First-principles data

## Ti(NO3)4 (P21/c), (011) surface
r2SCAN+rVV10 results
E$_{surf}$: 0.11 J/m2

## FeIr$_5$(130) surface (Cmmm)
r²SCAN results
E$_{surf}$: 2.89 J/m2

## μ-Nb$_6$Fe$_7$(0001) surface (R-3m)
r²SCAN results
E$_{surf}$: 2.68 J/m2

## Zn$_2$SnS$_4$(101) surface (I-42m)
r²SCAN results
E$_{surf}$: 0.38 J/m2

## Ca$_2$PdGe$_3$(11-21) surface (P6/mmm)
r²SCAN results
E$_{surf}$: 0.94 J/m2

## HfTi$_3$N$_4$(010) surface (Cmmm)
r²SCAN results
E$_{surf}$: 1.53 J/m2

## LaPt2Al2 (P4/nmm), (001) surface
r²SCAN results
E$_{surf}$: 1.37 J/m2

## Ti$_6$GaSb(100) surface (Amm2)
r²SCAN results
E$_{surf}$: 1.66 J/m2

## Ag$_2$GeO$_3$(010) surface (P2$_1$2$_1$2$_1$)
r²SCAN results
E$_{surf}$: 0.77 J/m2

## HfCd7Sb16 (I222), (213) surface
r2SCAN+rVV10 results
E$_{surf}$: 0.47 J/m2

## Ru2VGe (Fm-3m), (110) surface
r²SCAN results
E$_{surf}$: 1.95 J/m2

## Rb$_2$GeSe$_3$(010) surface (C2/m)
r2SCAN+rVV10 results
E$_{surf}$: 0.23 J/m2

## GeSiTe$_3$(10-12) surface (P-31m)
r2SCAN+D4 results
E$_{surf}$: 0.25 J/m2

## Na$_3$Zn$_2$SbO$_6$(10-1) surface (C2/m)
r²SCAN results
E$_{surf}$: 0.82 J/m2

## Ca$_2$Au$_6$Sb(0001) surface (P-3m1), another cut
r²SCAN results
E$_{surf}$: 0.71 J/m2

## δ-WC(10-10) surface
r²SCAN results
E$_{surf}$: 3.96 J/m2
experiment: WC (P-6m2): mean surface energy 2.8 J/m²

## PrGeBi (Cmcm), (130) surface
r2SCAN+rVV10 results
E$_{surf}$: 0.88 J/m2

## δ-Y$_2$S$_3$(10-3) surface (P2$_1$/m)
r²SCAN results
E$_{surf}$: 0.59 J/m2

## MnPt$_5$(010) surface (Cmmm)
r²SCAN results
E$_{surf}$: 1.89 J/m2

## Y$_3$Al(110) surface (Pm-3m)
r²SCAN results
E$_{surf}$: 1.08 J/m2

## EuPd2Al3 (P6/mmm), (10-10) surface
r²SCAN results
E$_{surf}$: 1.33 J/m2

## Mg$_5$CdS$_6$(131) surface (C2/m)
r²SCAN results
E$_{surf}$: 0.47 J/m2

## V$_2$SiO$_5$(010) surface (P-1)
r²SCAN results
E$_{surf}$: 1.12 J/m2

## TiTa3Si2 (Fmm2), (100) surface
r²SCAN results
E$_{surf}$: 2.72 J/m2

## Cu4Ag (I4/m), (121) surface
r²SCAN results
E$_{surf}$: 1.34 J/m2

## Ca$_4$Hf$_4$O$_{11}$(010) surface (Pm)
r²SCAN results
E$_{surf}$: 1.15 J/m2

## Sr$_4$Ca$_{11}$ZnO$_{16}$(100) surface (I4/mmm)
r²SCAN results
E$_{surf}$: 0.64 J/m2

## SbSe$_2$(11-5) surface (C2/m)
r2SCAN+rVV10 results
E$_{surf}$: 0.36 J/m2

## WFeB(103) surface (Pnma)
r²SCAN results
E$_{surf}$: 3.34 J/m2

## Co$_2$Ni$_5$(201) surface (C2/c)
r2SCAN+rVV10 results
E$_{surf}$: 2.50 J/m2

## SbTe$_2$(10-11) surface (P-3m1)
r2SCAN+rVV10 results
remark: perhaps lowered by a distortion
E$_{surf}$: 0.26 J/m2

## Ba$_2$Zr$_3$S$_8$(021) surface (C2/m)
r2SCAN+rVV10 results
E$_{surf}$: 0.59 J/m2